DFT results

Within PBE, TiNb (Fd-3m, No. 227) is found to have a total magnetic moment per atom of 0.35 Bohr magnetons per atom.
BeGeV2O8 (P-4, No. 81) was studied in r²SCAN, where its formation enthalpy equals -2.35 eV/atom.
Within PBE, Rb2GeSe3 (C2/m, No. 12) is found to have a density ρ of 3.62 g/cm^3, an E_hull (compound itself excluded from the hull) of -28 meV atom⁻¹ and a cohesive energy of 3.07 eV/atom.
GaRuO4 (I41md, No. 109) was studied in r²SCAN, where its site magnetic moment (max.) equals 1.40 μ_B and its magnetic polarization J equals 0.00 T.
Within r²SCAN, LaRhBi (F-43m, No. 216) is found to have a bulk modulus B0 of 86 GPa.
KNbBr6 (I-4, No. 82) was studied in r²SCAN+rVV10, where its calculated E_gap equals 1.67 eV.
Within r²SCAN, ThCm2O5 (R-3m, No. 166) is found to have a density ρ of 11.23 g/cm^3, an E_hull (compound itself excluded from the hull) of 20 meV atom⁻¹ and a cohesive energy of 7.20 eV/atom.
CdIn2SeS3 (Imm2, No. 44) was studied in r²SCAN, where its formation enthalpy equals -0.78 eV/atom.